Computed values

Task: estimate the DFT-r2SCAN result for CrNiRhPt (space group Pmmm).
Answer: absolute value of the nuclear quadrupole coupling constant of nickel 5.73 MHz, position of the highest-frequency peak in the nickel NQR spectrum 2.88 MHz, EFG Vzz (Rh) 3.33 ×10²¹ V/m² and electric field gradient asymmetry η at the rhodium nucleus 0.93